DFT results

Calculations on the (112) surface of Pt4Si (P4/nmm) with DFT (r2SCAN) yield a work function of 5.4 eV.